Within HSE06+D3(BJ), Pt₃S₅O in R3 is found to have a K0 of 67 GPa.
Sr2Fe3O5 in Cmmm was studied in DFT-PBEsol (remark: doubtful), where its K0 equals 98 GPa.
Ta2W in I4/mmm was studied in DFT-PBEsol, where its K0 equals 240 GPa.
IrZrLiSi in F-43m was studied in PET-OMat-S (machine-learned potential), where its K0 equals 159 GPa.